| Compound | Space group | Functional | Average interband ε₂ between 800 and 2500 nm |
|---|---|---|---|
| Al8Cu4Y | I4/mmm | r2SCAN | 58 |
| RhNiAs | Pnma | r2SCAN | 30 |
| AuSrAs2 | Cmcm | r2SCAN | 9.4 |
| LaTe | P6_3/mmc | r2SCAN+rVV10 | 16 |
| CaAl4 | I4/mmm | r2SCAN | 20 |
| RuMn8 | I4/mmm | r2SCAN | 38 |
| ZrSrP2 | R3m | r2SCAN | 13 |
| Y3HgCd3Ga2 | P-62m | r2SCAN | 27 |
| PtY4Se3 | Cmmm | r2SCAN | 19 |
| Zr3NiSi3 | C2/m | r2SCAN | 34 |
| hexagonal TiB2 | - | r2SCAN | 39 |
| Ta2Te3 | P2_1/m | r2SCAN+rVV10 | 14 |
| Cu4Er3Si4 | Immm | r2SCAN | 19 |
| Au11BaGe | C2/m | r2SCAN | 53 |
| Pt4Ta3 | I4/mmm | r2SCAN | 26 |
| TiP2 | P4/nmm | r2SCAN | 21 |
| Ir5Zr2MgB2 | P4/mbm | r2SCAN | 20 |
| Co2MnW | P4/mmm | r2SCAN | 21 |
| Th2B2C3 | Pnnm | r2SCAN | 17 |
| TcPaH5 | Immm | r2SCAN | 16 |
| Y6SiP2S3 | C2/m | r2SCAN | 2.2 |
| PtNiSr2 | Amm2 | r2SCAN | 20 |
| Ba2CuPtO6 | P-3m1 | r2SCAN+U | 2.0 |
| InY3O | C2/c | r2SCAN | 26 |
| Ga2WHf2 | P4/mbm | r2SCAN | 25 |
| Mn2TeSe2 | Immm | r2SCAN | 21 |
| Sn2SbSe3 | Immm | r2SCAN+rVV10 | 36 |
| GaCuAg2Se4 | I-4 | r2SCAN | 14 |
| AlMn3C2 | P6_3/mmc | r2SCAN | 23 |
| GaPd8Ta2 | Immm | r2SCAN | 27 |
| MnZrSi2 | Immm | r2SCAN | 39 |
| ErSi | Pnma | r2SCAN | 18 |